amorphous Al2O3 with 7.2 OH per 100 Å² of surface, reaction O-H* + AlMe2(OiPr) → O-AlMe2* + iPrOH (AlMe2(OiPr) = isopropoxodimethylaluminium) at a full inhibitor layer of bis(dimethylamino)dimethylsilane (bound by SiMe2(NMe2)2 + H* → SiC4H12N* + C2H7N; 1.8 per nm²), in-plane cell area 1.11 nm², pressure of the gas 10 Pa | transition-state theory on rev-vdW-DF2//r²SCAN+rVV10 (remark: not checked against measurements; one patch of a glass that a learned potential made; the slab has a lower form; with estimated vibrations) | lg(r_net / s⁻¹) per site, competing pathways excluded, T = 150 °C: -2.1 | lg(r_net / s⁻¹) per site, competing pathways excluded, T = 250 °C: -0.1 | lg(r_net / s⁻¹) per site, competing pathways excluded, T = 350 °C: -0.4
monoclinic ZrO2, point defect Bi_Zr, charge +1, atom: O with 1 Bi at 2.14 Å and 3 Zr at 2.21 to 2.31 Å, 2.1 Å from the defect | HSE06 ΔSCF on r²SCAN geometries (remark: such values missed their lab check) | O 1s binding energy shift with respect to the corresponding site in the pristine bulk: 0.46 eV | ΔE_B(O 1s) relative to the perfect-crystal O site average: 0.71 eV
a-InGaZnO (In:Ga:Zn = 5:1:6), In atom (neighbours O at 2.10, 2.12, 2.13, 2.19 and 2.21 Å; nearest metal Zn at 2.97 Å; 4.06 Å from the defect) at an O vacancy (charge +1; the missing O was bonded to 1 In, 1 Ga and 2 Zn; nearest metals Ga at 1.9 Å, In at 2.0 Å, Zn at 2.0 Å, Zn at 2.8 Å and Zn at 2.9 Å) | DFT-r2SCAN (remark: a learned potential made the glass; it may ionize in a larger cell; this form is never the stable one in HSE06) | integrated s spin density within the atom's PAW sphere: 0.003 electrons | p component of the local spin magnetization in the PAW sphere: 0.001 electrons | d spin density integrated over the atom's PAW sphere: 0.000 electrons
single gas-phase pair of neutral Mn and Sr atoms, lowest-energy spin-unrestricted solution found | scalar-relativistic CCSD(T) (remark: less sure, as one determinant describes the pair poorly; unlike r2SCAN's) | N_α − N_β at R = 2.4 Å: 5
amorphous In-Ga-Zn oxide (In:Ga:Zn = 1:2:1), In atom (bonded to 5 O at 2.08 to 2.18 Å), defect-free, quenched sample 3 | DFT-r2SCAN (remark: such values missed their lab check, which had only other elements; a learned potential made the glass) | QCC C_Q for In-115: 288 MHz | η (EFG): 0.39
polar orthorhombic (Pca21) ZrO2 with Sc on 3.12% of the cation sites and F on 1.56% of the anion sites, stress-free, one quasi-random Zr31ScO63F cell | r²SCAN+rVV10 | effective coordination number of Sc: 6.9 | average first-shell bond length of Sc: 2.148 Å | effective coordination number of Zr: 6.7 | average first-shell bond length of Zr: 2.146 Å | effective coordination number of O: 3.4 | average first-shell bond length of O: 2.144 Å
Si–N bond scission by N(CH3)4⁺/OH⁻ in water for the Si(NHSiH3)2F-NHSiH3 cluster model of silicon nitride, associative mechanism, 3 additional explicit waters, preformed etchant complex at 1 mol/L | ωB97M-V/SMD//B3LYP-D4 (remark: this method missed its lab check; the change with temperature is unreliable; ωB97M-V's Si-N barriers are far below those from measured etch rates) | Gibbs free energy barrier at 80 °C (largest rise from the reactants or any preceding minimum): 45.4 kJ mol⁻¹ | log10(k_Eyring/s⁻¹) per bond at 80 °C with 1 mol/L pre-associated etchant: 6.2
ZrAl (Cmcm), V_Zr–V_Al complex | RPBE + transition-state theory with r²SCAN vibrations (remark: the same calculation in r2SCAN missed its lab check on diffusion in compounds; a lower path may exist) | base-10 logarithm of the c-axis defect diffusivity in cm²/s at 300 °C: -9.9
amorphous TiO2 with 4.1 OH per 100 Å² of surface, reaction O-H* + Ti(NMe2)4 → O-Ti(NMe2)3* + HNMe2 (Ti(NMe2)4 = tetrakis(dimethylamido)titanium) at a full inhibitor layer of aniline (bound by aniline + OH* → C6H6N* + H2O; 2.7 per nm²), in-plane cell area 1.46 nm², pressure of the gas 10 Pa | transition-state theory on rev-vdW-DF2//r²SCAN+rVV10 (remark: not checked against measurements; a surface atom is drawn up, over an unknown barrier; one patch of a glass that a learned potential made; the top may be a constrained point on the way into the layer; with estimated vibrations) | lg(r_net / s⁻¹) per site, competing pathways excluded, T = 150 °C: -3.1 | lg(r_net / s⁻¹) per site, competing pathways excluded, T = 250 °C: -3.8 | lg(r_net / s⁻¹) per site, competing pathways excluded, T = 350 °C: -4.3
gaseous La(NH2)3⁺, doublet, cation of: triamidolanthanum | ωB97X-D3(BJ) | ZPE correction: 1.962 eV
wurtzite-structure AlN containing 16.7 at.% calcium and 16.7 at.% silicon relative to total cations, (0001) film, ε_xx = ε_yy = -3%, single SQS cell (Al32Ca8Si8N48) | r²SCAN+rVV10 (remark: this method missed its lab check; functionals disagree widely) | piezoelectric coupling coefficient k_t^2: 0.7 %
bare TiN(100) slab, reaction [C4H9S]* + Ru(tmm)(CO)3 → [C4H9S]Ru(tmm)(CO)2* + CO (Ru(tmm)(CO)3 = tricarbonyl(trimethylenemethane)ruthenium) at a full inhibitor layer of butanethiol (bound by BuSH → C4H9S* + ½ H2; 5.6 per nm²), less one molecule per cell,, in-plane cell area 1.78 nm², pressure of the gas 10 Pa | transition-state theory on optB88-vdW//r²SCAN+rVV10 (remark: not checked against measurements; from a constrained structure, not a true saddle; the final products' energy is unknown; the reference layer relaxed to a lower form; with estimated vibrations) | lg(r_net / s⁻¹) per site, competing pathways excluded, T = 150 °C: -34.4 | lg(r_net / s⁻¹) per site, competing pathways excluded, T = 250 °C: -28.3 | lg(r_net / s⁻¹) per site, competing pathways excluded, T = 350 °C: -24.1
a-InGaZnO4 (low density, 5.24 g/cc), O atom (neighbours In at 2.07 Å (which has 5 O), In at 2.11 Å (5 O), In at 2.12 Å (6 O)), pristine, quenched model 1, 1 eV broadening, energies calibrated against the measured ZnO peak | LAK with a full core hole on r²SCAN geometries (remark: not checked against measurements; a learned potential made the glass) | peak absorption cross section at the oxygen K edge (1st peak out of 4): 0.89 Mb | O K-edge XAS peak cross-section (peak 2 of 4): 0.65 Mb | σ_peak (O K-edge XAS, peak 3 of 4): 0.76 Mb | O K-edge XAS peak cross-section (peak 4 of 4): 0.47 Mb
Ru(cyclo[C(CH2CH2)CHCHCHCH])(EtCp) adsorbed on Ru(10-11) | RPBE//rev-vdW-DF2 (remark: the same calculation in rev-vdW-DF2 missed its lab check; some starts fell apart, so it may be short-lived) | E_f [reference phases: Ru(s), CH4(g), H2(g)]: 15.58 eV
Si(100)-(2×1):Cl (one Cl on each dimer atom) with 6.8 Cl per nm² replaced by F, 1.18 nm² slab cell | r²SCAN+rVV10 | Q_Bader (mean, before modification) of surface Si that ends up bonded to 1 added F: 0.74 e | mean Bader charge of surface Si bonded to 1 added F, after modification: 0.89 e | avg. Si-Si back bond length, surface before modification, intact bonds, surface Si with 1 added F: 2.377 Å | avg. Si-Si back bond length, modified surface, intact bonds, surface Si with 1 added F: 2.377 Å
SiHCl* → SiCl* + H* on Si-terminated HfSi(210) (b < c < a) | optB88-vdW//rev-vdW-DF2 (remark: not checked against measurements) | ΔE_rxn (species adsorbed separately): 0.22 eV
interstitial Li atom in densified a-SiO2, charge q = +1, average of all cells | RPA on r²SCAN's orbitals (remark: not checked against measurements; the glass is a bond-switching model; from 1 of 2 cells) | correction to the r2SCAN barrier for migrating 10 Å from the lowest-energy site: 0.00 eV
surface reaction CH3C(CH2)N* + O* ⟶ CH3C(CH)N* + OH* on the Mo(110) slab | rev-vdW-DF2 (remark: this method missed its lab check) | barrier height from the separately adsorbed reactants: 1.26 eV
the reaction cyclo[CH2CH2CH2CH2CH]* → cyclo[CH2CH2CH2CHCH]* + H* on Co/Si-terminated CoSi(100) | RPBE//rev-vdW-DF2 | activation energy (E_a) relative to the adsorbed reactant state: 0.59 eV
an O vacancy near the interface of amorphous Al2O3 on amorphous InGa3Zn2O8, 4.2 Å into the amorphous Al2O3 from interface 1, at a site bonded to 4 Al | TASK (remark: one site in one model; a metastable level in HSE06; the same calculation in HSE06 missed its lab check) | thermodynamic transition level ε(+1/0) relative to the valence band maximum of amorphous InGa3Zn2O8: 2.64 eV
SiO2 (amorphous, surface OH: 4.1 nm⁻²), band of the Si-O stretch of OH bonded to Si (mixed with the bend of OH bonded to Si; one mode per cell) at the reacting site after the step O-H* + Si(nPr)Cl3 → O-Si(nPr)Cl2* + HCl, 1.5 nm² per periodic cell | DFT-PBEsol (remark: one small patch, and a learned potential made the glass; the product may have lower forms) | bond length averaged over the stretching bonds: 1.637 Å
B in place of one Zr atom 4.3 Å below the Si-terminated ZrSi2(021) surface, axes c < a < b, B relaxes off the site | BEEF-vdW on rescaled rev-vdW-DF2 geometries (remark: the same calculation in rev-vdW-DF2 missed its lab check on pure metals; metastable, as a structure with a displaced host atom lies lower) | substitution energy of B for Zr (B referenced to gas-phase BH3 minus 3/2 H2, Zr to solid Zr): 4.24 eV
gaseous TaI4, name: tantalum tetraiodide | ωB97M-V without VV10//ωB97X-D3(BJ) | magnitude of the dipole moment: 0.00 D
monoclinic (P21/c) ZrO2 with N on 1.56% of the anion sites and F on 1.56% of the anion sites, σ = 0, Zr32O62NF supercell | DFT-HSE06 | mean strain-clamped static permittivity, electronic plus ionic: 19.1 | smallest principal component of the clamped static dielectric tensor: 16.3 | intermediate principal component of the static permittivity tensor (clamped): 19.9 | largest eigenvalue of the static dielectric tensor at fixed strain: 21.2
an isolated pair of neutral B and S atoms, lowest electronic state found | scalar-relativistic r²SCAN | HOMO eigenvalue at an interatomic distance of 0.07 Å: -2.71 eV | HOMO eigenvalue at an interatomic distance of 0.1 Å: -2.80 eV | HOMO eigenvalue at an interatomic distance of 0.125 Å: -2.66 eV | HOMO eigenvalue at an interatomic distance of 0.15 Å: -2.61 eV | HOMO eigenvalue at an interatomic distance of 0.2 Å: -2.53 eV | HOMO eigenvalue at an interatomic distance of 0.25 Å: -1.18 eV
slab model of the tetragonal Hf0.5Zr0.5O2 (101) surface (P42/nmc, free-standing, 6 cation layers), indexed on a 3.6 × 3.6 × 5.2 Å cell, Hf and Zr in alternate planes, bare, doped with 1 Ti for Hf per 45 Å² cell, dopants in the outermost cation layer | one-shot HSE06 on r²SCAN+rVV10 orbitals and geometries (remark: not checked against measurements; the doped film is only metastable) | solution energy relative to rutile TiO2 and monoclinic HfO2: 0.055 eV per Ti
YAl3N4 (Cm), Ge on Al's site, an ordered alloy, on the 2a site with 4 N neighbours at a mean 1.96 Å, with the pure elements as reservoirs | DFT-HSE06 (remark: not checked against measurements) | midgap formation energy: 2.41 eV | stable charge state q at midgap E_F: 1 e | E_form at the VBM (q = +1): 0.54 eV | E_form at the VBM (q = -1): 6.36 eV
Rh, point defect Cr_Rh | DFT-PBEsol | on-site magnetic moment of the solute: 0.7 μB | defect-induced change in total magnetic moment: 0.3 μB
cubic CsAuCl3, DFT-r2SCAN optimised crystal structure | PBEsol + Boltzmann transport with a constant mean free path (remark: the same calculation in r2SCAN missed its lab check; without dispersion, so weakly bound layers or chains may lie too far apart) | effective carrier density derived from the magnitude of the averaged Hall coefficient at 295 K: 1.25 ×10²² cm⁻³ | μ_H/λ at 295 K (mean free path λ in nm): 1.64 cm2/V·s
gaseous FeF2(CO), name: carbonyldifluoroiron | ωB97M-V//ωB97X-D3(BJ) (remark: spin-contaminated) | Fe-centred 3d character of the orbital holding the additional electron in the structurally relaxed anion: 40 % | C-centred 2p character of the orbital holding the additional electron in the structurally relaxed anion: 31 % | O-centred 2p character of the orbital holding the additional electron in the structurally relaxed anion: 18 % | F-centred 2p character of the orbital holding the additional electron in the structurally relaxed anion: 7 % | share of the attached electron's orbital in the relaxed anion not accounted for by the isolated atoms' occupied shells: 4 % | r.m.s. radius of the attached electron's orbital in the geometry-optimised anion: 1.6 Å
GaN, point defect Co_Ga, charge -1, spin 3/2, about C3v symmetry, nucleus: Ga with 4 N at 1.91 to 1.96 Å, 3.18 Å from the atom with the most spin, mean of 6 alike | DD-PBE0 on HSE06 geometries | e²qQ/h for ⁶⁹Ga: -12.9 MHz | N↑ − N↓ in the atom's Voronoi cell: 0.005 electrons
the transition state for diffusion of F into the Si-terminated CoSi2(111) surface, 2.0 F atoms/nm², between its most stable site up to 2.58 Å deep and that 2.58 to 5.16 Å deep | rev-vdW-DF2 | maximum displacement of the host atoms: 0.78 Å | lattice distortion energy of the host: 2.72 eV